1. PtBiSb (P213), (001) surface, 6.6 Å film: LDA work function 4.57 eV
2. (110) tetragonal TiTa4Mo5 surface (P4/mmm), 4.5 Å thick film: HSE06 (remark: doubtful) density of states within about 0.2 eV of the Fermi level 1.008 states/eV per atom